Computed values

PET-MAD-S 1.6+D3(BJ) (machine-learned potential) predicts that Al5 B1 N6 (R3, no. 146) has a volume of 9.5 Å³ per atom.
GGA-PBEsol gives Ge3 Pb1 (P63mc, no. 186) a theoretical band gap of 0.00 eV.